[DFT (PBEsol)] Si diffusion along the coincidence interface of Cu(111) with bcc Ta(110), matched at 14:10 surface cells, rotated by 10.2°, Ta strained by 3.1% and -2.7% (remark: the same calculation in r2SCAN missed its lab check; an idealized interface; may depend on the cell's width): migration barrier of the pair of substitutional Si and a vacancy on Cu sites (along [-101]) = 1.07 eV, migration barrier of the pair of substitutional Si and a vacancy on Cu sites (along [1-21]) = 1.07 eV